## GeSnSiN4 (Cm)
r²SCAN+rVV10 results
theoretical electronic band gap: 1.52 eV

## (110) HP3-SiS2 surface, t_film = 13.4 Å
TPSS results
theoretical electronic band gap: 2.63 eV

## Ag5PS4I2 (Amm2)
GGA-PBE results
theoretical electronic band gap: 1.06 eV

## (110) ordered Ge0.5Si0.5O2 surface (C2221), t_film = 10.0 Å
GGA-PBEsol results
theoretical electronic band gap: 3.74 eV